formula & system & theory & remark & adsorption energy (negative if bound) [eV] \\
\hline
O$_3$ adsorbed on amorphous SiO$_2$ with 4.1 F per nm² & molecular adsorption, coverage 0.69 nm⁻² & r2SCAN+rVV10 & not checked against measurements; one small patch, and a learned potential made the glass; the surface is metastable, as it has a lower form & -0.38 \\